Calculated properties

When substitutional N at the O site in a-InGaZnO with In:Ga:Zn = 3:2:1 (O position with first-shell Ga at 1.85, 1.97 Å and In at 2.25, 2.63 Å in the undefected host, E_F at the CB minimum, (1/2)N₂ and (1/2)O₂ as energy references) is calculated with r2SCAN meta-GGA (remark: a learned potential made the glass; not checked against measurements, and a related check on crystals missed; one site in one model), the formation energy at charge +1 is 5.79 eV.